DFT results

At the DFT (PBEsol) level, Sc3Al2As3Se3 [Pmm2] shows an average electron effective mass of 0.69 m_0.
According to r2SCAN+D3(BJ), an atomically thin sheet of Bi2Sb2STe5 [Cm] (layer count 1) has an average electron effective mass of 0.12 m_0.
At the DFT (LDA) level, YNbIr2Sb2 [Pmn21] shows an average electron effective mass of 0.70 m_0.
At the DFT (PBEsol) level, Cs2I3BrF2 [I4mm] shows an average electron effective mass of 0.36 m_0.
At the HLE16 level, Cu4InGaAl2S8 [Amm2] shows an average electron effective mass of 0.34 m_0.
At the HSE12s+SOC level, Ba2AuN [R-3m] shows an average electron effective mass of 0.26 m_0.
According to r2SCAN+D3(BJ)+SOC, HgP2 [Pna21] (remark: doubtful) has an average electron effective mass of 0.61 m_0.
According to sX-LDA, Ca2MgO3 [P-3m1] (remark: doubtful) has an average electron effective mass of 0.37 m_0.
At the optB88-vdW level, Ba6Au3SbAs2 [Immm] (remark: doubtful) shows an average electron effective mass of 0.13 m_0.
According to LAK, Ca3Hf2SnN6 [C2/m] (remark: doubtful) has an average electron effective mass of 0.43 m_0.
At the DFT (PBEsol) level, Zn3CdTa2N6 [C2] shows an average electron effective mass of 0.45 m_0.
According to optB88-vdW, Cu2HfS3 [P21/m] (remark: doubtful) has an average electron effective mass of 1.03 m_0.
According to DFT (PBEsol), RuFeP4 [P2/m] (remark: doubtful: the gap is so narrow that the bands may be inverted) has an average electron effective mass of 1.20 m_0.
At the r2SCAN+D3(BJ)-ATM level, InGa5Se5S [Cm] shows an average electron effective mass of 0.15 m_0.
According to DFT (LDA), Cs2MgZnTl2F8 [Amm2] has an average electron effective mass of 0.66 m_0.
At the DFT (r2SCAN) level, Na5LiO6 [R32] shows an average electron effective mass of 0.62 m_0.
According to DFT (PBEsol), KNaBeGeCl6 [R3] has an average electron effective mass of 1.16 m_0.
At the hybrid DFT (HSE06) level, Zn4SSe2Te [R3m] shows an average electron effective mass of 0.15 m_0.
At the DFT (PBEsol) level, Rh4Bi3PS4 [R3] shows an average electron effective mass of 0.68 m_0.
At the WC level, Li2SiTeSe2 [Cmc21] shows an average electron effective mass of 0.51 m_0.
At the DFT (r2SCAN) level, SrGaTaO5 [C2/c] shows an average electron effective mass of 0.73 m_0.
At the r2SCAN-L level, CsLiTeBr6 [P312] shows an average electron effective mass of 2.09 m_0.
At the DFT (r2SCAN) level, NaZn2GaO4 [I-42m] shows an average electron effective mass of 0.27 m_0.
At the DFT (PBEsol) level, TlAuI6 [C2/m] shows an average electron effective mass of 0.23 m_0.
According to N12, CsCaMnCl6 [C2] (remark: doubtful) has an average electron effective mass of 7.92 m_0.
According to DFT (r2SCAN), In2Al2AsSb3 [P1] has an average electron effective mass of 0.07 m_0.
At the DFT (r2SCAN) level, Ag2CdSiS2Te2 [Fmm2] shows an average electron effective mass of 0.15 m_0.
At the DFT (r2SCAN) level, Cr2Ag2SbS6 [C2/m] shows an average electron effective mass of 0.54 m_0.
According to r2SCAN+D3(BJ), a sheet of MgSn2O3 [Pmmn] (2 layers) has an average electron effective mass of 0.48 m_0.
At the rVV10 level, Mn2NiO8 [P-3] shows an average electron effective mass of 2.28 m_0.
At the AM05 level, Sr2Cu2OSeF2 [P4mm] shows an average electron effective mass of 0.26 m_0.
According to DFT (PBEsol), BaSrAl4S4Se4 [C222] (remark: doubtful: the result may have an error that comes from the set-up or the analysis) has an average electron effective mass of 0.41 m_0.